Computed values

m-HfO2 (-111) slab in vacuum (P21/c, 5 cation layers), clean film held at +3% biaxial lattice strain by one-shot HSE06 on r2SCAN+rVV10 orbitals and geometries (remark: this method missed its lab check; the k-mesh can miss a band edge) => ionization energy from the bulk VBM averaged over both surfaces 7.83 eV
amorphous InGaZnO4 of low density (4.75 g/cm³), O atom (neighbours Ga at 1.85 Å (which has 4 O), Zn at 1.91 Å (3 O), Ga at 1.92 Å (3 O); 3.11 Å from the defect) at an O vacancy holding two H (charge +1; as H2; the missing O was bonded to 1 Ga and 2 Zn; nearest metals Ga at 1.8 Å, Zn at 2.6 Å, Zn at 2.8 Å, In at 3.1 Å and Ga at 3.7 Å) by r²SCAN (remark: not checked against measurements; a learned potential made the glass; the structure isn't a minimum in HSE06; this form is never the stable one in HSE06) => isotropic component of the ¹⁷O hyperfine tensor -101 MHz, ¹⁷O hyperfine coupling Axx (smallest-magnitude principal value) -87.0 MHz, intermediate-magnitude principal value of the ¹⁷O hyperfine tensor -88.0 MHz, principal ¹⁷O hyperfine coupling constant of largest magnitude -128 MHz
one added water molecule (whole or as two hydroxyls) in amorphous In-Zn oxide (In:Zn = 2:1), at a site beside a void where it rests at charge 0 as two hydroxyls, with O bonded to In at 2.19 Å, In at 2.22 Å, In at 2.29 Å, and O bonded to In at 2.14 Å, In at 2.22 Å, In at 2.50 Å, Fermi level at the conduction band minimum, against water vapour by r²SCAN (remark: a learned potential made the glass; not checked against measurements, and a related check on crystals missed; without dispersion; one site in one model) => energy required to form the defect in charge state 0 -0.94 eV
A15 Nb3Al, cell and coordinates from the r²SCAN meta-GGA by LAK + Boltzmann transport with a constant mean free path (remark: not checked against measurements; the lattice has imaginary phonons at 295 K in one or more functionals) => three-axis-averaged transverse orbital Δρ/ρ(0) at Bℓ = 100 T nm (ℓ the mean free path) 3.9 %, three-axis-averaged transverse orbital Δρ/ρ(0) at Bℓ = 1000 T nm (ℓ the mean free path) 75 %, longitudinal orbital MR ratio [ρ(B) − ρ(0)]/ρ(0) at Bℓ = 100 T nm, three-axis mean 1.5 %, longitudinal orbital MR ratio [ρ(B) − ρ(0)]/ρ(0) at Bℓ = 1000 T nm, three-axis mean 17 %
CaSi (space group Cmcm), missing Ca atom by r2SCAN + transition-state theory with r2SCAN vibrations (remark: this method missed its lab check on diffusion in compounds; uses lower magnetic states in which it wasn't relaxed) => log10 Dd ∥ b (defect diffusivity in cm²/s, T = 300 °C) -12.5
amorphous In-Ga-Zn-O (In:Ga:Zn = 3:1:2), O atom (bonded to 3 In and 1 Zn; to 3 In without the defect; 2.83 Å from the defect) at interstitial H (charge -1; as H on metal; nearest metals Zn at 1.8 Å, In at 1.8 Å, Ga at 2.3 Å, Zn at 2.6 Å and In at 3.5 Å) by r²SCAN (remark: not checked against measurements; a learned potential made the glass; usually not the lowest form at this charge; without the cell's charged background, about 0.2 eV higher per unit of positive charge; with the core hole its sign may differ) => O 1s XPS binding energy shift (initial-state approximation) referenced to the mean of all O sites in the defect-free film -0.57 eV, initial-state oxygen 1s core-electron binding energy minus that of the same atom without the defect 0.11 eV
Mo(C6H6)2 adsorbate on the clean (111) surface of copper, adsorbed without dissociation, 1.14/nm² by r2SCAN+rVV10 => adsorption-induced deformation energy of the surface 0.01 eV, E(adsorbate in adsorbed geometry) − E(relaxed free adsorbate) 0.00 eV, interaction energy of adsorbate and substrate frozen in their adsorbed geometries -1.04 eV, adsorption energy contribution from nonlocal vdW correlation -0.62 eV
gaseous GeF3Cl⁻, doublet, anion of: chlorotrifluorogermane by ωB97X-D3(BJ) => Hirshfeld charge of the germanium atom 0.33 e, minimum Hirshfeld atomic charge q(F) -0.34 e, most positive Hirshfeld charge on a single F atom -0.30 e, Hirshfeld charge of the chlorine atom -0.39 e, Hirshfeld spin population on the Ge atom 0.53, lowest Hirshfeld spin population on a single F atom 0.04
rearranged form of amorphous Al2O3 with OH, after adsorbing 5.4 HCl per nm², reaction HCl(g) → HCl(surface, split or whole), 1.11 nm² cell by HSE06//r2SCAN+rVV10 (remark: not checked against measurements; a rebuilt layer, which a real surface needn't reach; one patch of a glass that a learned potential made) => mean energy change of the reaction on going from zero to this coverage -0.82 eV, average ΔE of reaction over the coverage range from 3.6 per nm² to the present coverage -0.48 eV
gas-phase reaction Al(dmap)Cl2 → Al(CH3N(CH2)CH3)Cl2 + CH3CHO, dmap: 1-dimethylamino-2-propoxide by transition-state theory on ωB97M(2)//PBE0-D3(BJ) with Lindemann falloff (remark: the same calculation in ωB97M-V missed its lab check on main-group rates; the saddle lies below the separated products) => log10 of the rate coefficient in s⁻¹ at 300 °C with N2 as bath gas at 100 Pa -10.2
RuO⁻ formation by gas-phase elimination of atomic I from RuOI⁻ by ωB97M-V//ωB97X-D3(BJ) (remark: not checked against measurements) => ΔE of dissociation at 0 K 3.80 eV
indium zinc oxide (amorphous, 1 In per 3 Zn), In atom (with a share of the trapped electrons; neighbours O at 2.05, 2.12, 2.14 and 2.41 Å; nearest metal Zn at 2.90 Å; 1.98 Å from the defect) at an O vacancy (charge 0; the missing O was bonded to 1 In and 3 Zn; nearest metals Zn at 1.7 Å, Zn at 1.8 Å, In at 2.0 Å, Zn at 2.4 Å and In at 3.3 Å) by r²SCAN (remark: not checked against measurements; a learned potential made the glass; with the core hole its sign may differ) => In 1s XPS binding energy shift (initial-state approximation) referenced to the mean of all In sites in the defect-free film 0.39 eV, initial-state indium 1s core-electron binding energy minus that of the same atom without the defect 0.40 eV
Σ17 (410)[001] symmetric tilt grain boundary in rock-salt TiN by PBEsol + Landauer transport (remark: the same calculation in r2SCAN missed its lab check on pure metals' clean boundaries) => Sharvin-corrected specific resistance 2.61 fΩ m², average electron reflection coefficient 75.3 %, Landauer G/A 0.2882 ×10¹⁵ S/m²
bare NiAl(110) surface, surface Al atom (bonded to 6 Ni and Al, and to 2 F of the adsorbate; 0.3 Å above the adsorbate-free surface's top heavy atom) beside reacted SF4 (split into S (on Al and Ni), 2 × F (on Al and Ni) and 2 × F (on Al)), adsorbate coverage of 1.08 per nm² by r2SCAN ΔSCF on r2SCAN+rVV10 geometries (remark: its lab check passed, but had no case like this; its calibration, in a metal, may not carry over; other products may be lower) => Al 2p3/2 binding energy (referenced to the Fermi level, calibrated to one measured line) 73.39 eV
RuAl (space group Pm-3m), freestanding 0.75 nm (100) film, 5 atomic layers, Al-terminated on both sides, ordered N adlayer of 5.6 atoms/nm² on the top surface, T = 300 K, transport along [011] by RPBE on rescaled r2SCAN geometries (remark: not checked against measurements) => ballistic conductance per unit width at E − EF = -0.2 eV 8.32 G₀/nm, ballistic conductance per unit width at E − EF = -0.1 eV 7.50 G₀/nm, ballistic conductance per unit width at E − EF = +0.1 eV 6.12 G₀/nm, ballistic conductance per unit width at E − EF = +0.2 eV 5.17 G₀/nm
halite-type Ga0.75Sc0.25N with gadolinium replacing 12.5% of the host cations, 0 GPa, Ga30Sc12Gd6N48 quasirandom supercell, single configuration by HSE06 on r2SCAN+rVV10 geometries (remark: the same calculation in r2SCAN+rVV10 missed its lab check) => total energy difference with respect to the wurtzite phase 427.9 meV per formula unit